First-principles data

Q: What does rev-vdW-DF2 give for Co(acac) adsorbed on Co/Si-terminated CoSi2(110) (acac: acetylacetonate)?
A: The shortest Co–Si bond length between adsorbate and surface is 2.29 angstrom, the shortest adsorbate-surface Co-Co bond length is 2.58 angstrom, the shortest O–Co bond length between adsorbate and surface is 1.99 angstrom, the shortest C–Si bond length between adsorbate and surface is 1.98 angstrom, the shortest O–Si bond length between adsorbate and surface is 1.69 angstrom and the longest C–C bond in the adsorbed species is 1.52 angstrom.